First-principles data

Compound  Symmetry  Case  Method  Remark  Result
N3 Nb4  I4/mmm, No. 139  H_{i} diffusion  r2SCAN  not checked against measurements; a lower path may have been missed  migration energy for three-dimensional diffusion excluding zero-point energy 3.39 eV; Em (3D diffusion, with ZPE) 3.51 eV
β-Ga2O3  -  Bi at the Ga position, Ga site with 6 O ligands, mean bond length 2.00 Å, net spin moment 0 μB when the charge is +2 and 1 μB when it is +1  HSE06  the host also self-traps holes; such energies were too low in their lab check  Eem for hole capture at q = +1 (vertical, if radiative) 0.84 eV; E_abs for hole photoemission to the valence band from q = +2 (vertical) 3.26 eV
perovskite-phase BaZrO3 with Si occupying 1 of the Zr sites in 8 formula units  -  stress-free, space group Cm, pseudocubic axes a ≤ b ≤ c, single domain at 0 K and fixed strain  r²SCAN+rVV10 with PBEsol's Born charges and ε∞  this method missed its lab check; functionals disagree over twofold along one direction; functionals disagree on how polar it is; the cell is polar, so this may be a frozen ferroelectric's response; its symmetry isn't settled  isotropic average of the static dielectric tensor 47.7; static κ along the a axis 47.6; static εr along b 47.6; static permittivity parallel to the c axis 47.8
gas-phase protolysis Cu(hfac)(vtms) + N2H4 → Cu(NH2NH)(vtms) + Hhfac  -  Hhfac: hexafluoroacetylacetone (enol), hfac: hexafluoroacetylacetonate, vtms: vinyltrimethylsilane, SiC5H12  ωB97X-D3(BJ)  -  S(products) − S(reactants) at 298 K and 1 bar 26.6 J/(mol K); ΔZPE_rxn -1.0 kJ mol⁻¹
aqueous conversion of [Ni(C3H4N2)2(OH)(H2O)3]⁺ (octahedral, triplet, ligand bound by 2 ring N, protonated at ring N ×2) to [Ni(C3H3N2)(C3H4N2)(H2O)4]⁺ (octahedral, triplet, ligand bound by 2 ring N, protonated at ring N)  -  balanced by liquid water; ligand, in any protonation state: pyrazole  LC-ωPBE-D3(BJ)/SMD//B3LYP-D4 with no outer waters  not checked against measurements  standard Gibbs free energy change at 25 °C -0.6 kJ mol⁻¹
4H-SiC  P63mc  O on C's site next to Si on C's site, in its lowest form at each charge  DD-r²SCAN  not checked against measurements  minimum principal component of the elastic dipole tensor, charge state +2, Fermi level at the valence band maximum (positive for expansion) 11.6 eV; middle of the three eigenvalues of the elastic dipole P, charge state q = +2, Fermi level pinned at the VBM, P > 0 for expansion 23.0 eV; most positive principal value of the elastic dipole tensor for charge state +2, Fermi level pinned at the VBM (positive for an expansive defect) 31.7 eV
a-InGaZnO4 (6.9 OH/nm²)  -  band of the bend of OH bonded to two Zn (the lower in wavenumber of 2 such; one mode per cell) at the reacting site after the step O-H* + Si(OEt)4 → O-Si(OEt)3* + EtOH, 1.2 nm² surface cell  rev-vdW-DF2  not checked against measurements; one small patch, and a learned potential made the glass; the product may have lower forms  integrated IR absorption intensity per cell, polarised along the surface normal 2.4 km/mol
SiO2/4H-SiC structure with polar interfaces  -  added Sb atom (bonded to 3 O at 1.94 to 2.01 Å; 4.8 Å into the amorphous SiO2 from the interface at the Si face (0001) of 4H-SiC) at a Si dangling bond (backed by three O) with Sb in place of the Si (charge 0; 4.8 Å into the amorphous SiO2 from the interface at the Si face (0001) of 4H-SiC) in a stack  HSE06  one small model of the interface  IAO atomic charge of antimony in the electronic ground state 1.55 e
amorphous In-Ga-Zn oxide (In:Ga:Zn = 1:3:2)  -  O atom (bonded to 2 Ga and 1 Zn; 3.38 Å from the defect) at an O vacancy holding two H (charge 0; as two H on metals; the missing O was bonded to 2 Ga and 2 Zn; nearest metals Zn at 1.9 Å, Ga at 2.0 Å, Ga at 2.1 Å, Zn at 2.4 Å and Zn at 3.4 Å)  HSE06 on r²SCAN geometries  such values missed their lab check; a learned potential made the glass  electric quadrupole coupling constant C_Q of the O-17 nucleus 4.13 MHz
surface step AlH(CH3)2(ads) → AlH(CH3)(ads) + CH3(ads) on Al/Sc-terminated Al3Sc(111) with a preadsorbed acac coverage of 2.5 nm⁻²  -  2.03 nm² cell, acac: acetylacetonate  RPBE//rev-vdW-DF2  this method puts whole depositions too far uphill  reaction energy with each species adsorbed separately -0.07 eV
a-In-Ga-O (cation ratio In:Ga = 2:1)  -  In atom (bonded to 6 O; 3.72 Å from the defect) at an O vacancy (charge 0; the missing O was bonded to 2 In and 2 Ga; nearest metals Ga at 1.6 Å, Ga at 1.7 Å, In at 2.6 Å, In at 2.8 Å and Ga at 3.4 Å)  r2SCAN  such values missed their lab check, which had only other elements; a learned potential made the glass; includes a lasting rearrangement of the glass  ¹¹⁵In C_Q 186 MHz; asymmetry parameter of the nuclear quadrupole interaction 0.52
gas-phase ion-pair formation e⁻ + Ru(NMe2) → Ru⁻ + NMe2⁺ (rearranged) + e⁻  -  -  ωB97M-V//ωB97X-D3(BJ)  not checked against measurements; an atom's spin-orbit lowering may be too small  thermodynamic threshold energy at 0 K 7.14 eV
the reaction C2H4* → CH2CH* + H* on Si/Ti-terminated Ti5Si3(0001)  -  -  harmonic transition-state theory on RPBE//rev-vdW-DF2  the program warned about an electronic state  base-10 logarithm of the forward reaction rate constant in s⁻¹ at 200 °C 4.9; base-10 logarithm of the forward reaction rate constant in s⁻¹ at 300 °C 6.3; base-10 logarithm of the forward reaction rate constant in s⁻¹ at 400 °C 7.3; log10 of the reverse rate constant in s⁻¹ at 300 °C, per site at unit coverages -1.9; log10 of the fraction of gas-phase collisions with the surface that lead to reaction at 300 °C -1.4
gaseous AsH2Br  -  name: bromoarsine  binary-encounter-Bethe (BEB) theory on G0W0 levels//ωB97X-D3(BJ)  not checked against measurements  electron ionization (EI) cross-section peak energy 58 eV
alpha-quartz SiO2  P3221, No. 154  S at the O position paired with the Li interstitial, M_tot = 0 μ_B at q = +1, M_tot = 1 μ_B at q = 0  HISS  one charge is never the lowest (negative U); the pair isn't bound at some charges  ΔQ (+1/0) 7.72 amu^½ Å; maximum ionic displacement between the +1 and 0 charge states 1.02 Å
[Pb(C6H4O2)(H2O)2] = [Pb(C6H4O2)(OH)]⁻ + H2O + H⁺ in water  -  ligand, in any protonation state: catecholate  ωB97M-V/SMD//B3LYP-D4 with 12 explicit outer waters plus a DLPNO-CCSD(T) correction found without them  the same calculation in ωB97M-V/SMD missed its lab check; the method's mean absolute error on like measurements is 1.9 log units  pK_a at 25 °C 10.6